Task: estimate the HSE06 result for near-interface O vacancy in HfO2/Si(001) (6.5 Å into the amorphous HfO2 from interface 1, the upper (001) face of Si against HfO2, total charge 0, reaction: the O vacancy + H2 → 2 H on its cations) (remark: one path at one site in one model; the start was held apart, and is no minimum; the H2 is bound to the site; not checked against measurements).
Answer: total-energy change from initial to final state -2.01 eV

Q: What does HISS give for a near-interface Ga dangling bond with three N back-bonds at SiO2 on both polar faces of Al0.25Ga0.75N (0.6 Å into the Al0.25Ga0.75N from interface 1, the metal face, (0001), of Al0.25Ga0.75N against SiO2, total charge 0, reaction: among the atoms of Ga• + HCl, a step that breaks Ga-Cl, Ga-H, Ga-O and Cl-H and forms Al-Cl and O-H) (remark: one path at one site in one model; not checked against measurements)?
A: The total-energy change from initial to final state is -0.99 eV.